Calculated properties

1. Cr2Se2ClI (Pmm2), two-dimensional crystal, 1 layer thick: revTPSS largest single-site spin moment (m_max) 3.035 μ_B